Simulation summary

With r²SCAN+rVV10, we obtain for Sc₂GeAt₂ in R3̄m, no. 166 a bulk modulus B of 32 GPa.
With r²SCAN+rVV10, we obtain for the Mössbauer hyperfine parameters of 237Np in TlNpH₂Br₈ in P1̄, no. 2 a Np IS vs. NpAl₂ of -19 mm/s.